{"compound": "amorphous SiO₂ with 4.1 OH groups/nm²", "system": "Hf atom (in a molecule with no bond to the surface; bonded to 3 N and 5 C) of intact adsorbed HfCp(NMe2)3, coverage 0.69 per nm²", "method": "r2SCAN+rVV10", "remark": "one small patch, and a learned potential made the glass; the surface is metastable, as it has a lower form; at best metastable, as a reacted form is lower", "shortest Hf–N bond [Å]": 2.02, "largest bonded Hf–N distance [Å]": 2.10, "shortest Hf–C bond [Å]": 2.50, "largest bonded Hf–C distance [Å]": 2.52, "perpendicular height above the outermost heavy atom of the adsorbate-free substrate [Å]": 2.2}